Computed values

At the DFT-HSE06 level, a W substitutional on Al (W_Al) in AlN (charge -1, spin 2, about Cs symmetry, nucleus: Al with 4 N at 1.85 to 1.90 Å, 3.17 Å from the atom with the most spin, mean of 2 alike) (remark: sensitive to the k-mesh; the isotropic part lacks core polarization) shows a principal ²⁷Al hyperfine coupling of smallest magnitude of 7.15 MHz, an intermediate-magnitude principal value of the ²⁷Al hyperfine tensor of 7.50 MHz and a ²⁷Al principal hyperfine constant Aii (largest in magnitude) of 9.06 MHz.
At the DFT-HSE06 level, a Ta substitutional on Al (Ta_Al) in corundum (Al₂O₃) (charge -3, spin 1/2, about C1 symmetry, nucleus: Al with 6 O at 1.72 to 2.02 Å, 3.5 Å from the atom with the most spin) (remark: this charge is never the stable one; the isotropic part lacks core polarization) shows a principal ²⁷Al hyperfine coupling of smallest magnitude of 13.2 MHz, an intermediate-magnitude principal value of the ²⁷Al hyperfine tensor of 13.2 MHz and a ²⁷Al principal hyperfine constant Aii (largest in magnitude) of 16.1 MHz.